Calculated properties

compound  symmetry  case  theory  remark  isotropic component of the boron-11 hyperfine interaction [MHz]  axial part b of the boron-11 hyperfine tensor (where A∥ = a + 2b) [MHz]  nuclear quadrupole coupling constant of ¹¹B [MHz]  spin density integrated over the atom's Voronoi cell [electrons]
BN  F-43m  C on N's site next to interstitial H, charge -1, spin 1/2, about Cs symmetry, nucleus: B with 1 C at 1.56 Å and 3 N at 1.58 to 1.59 Å, 2.16 Å from the atom with the most spin  DD-PBE0 on HSE06 geometries  this charge is never the stable one  26.5  1.85  -1.52  0.039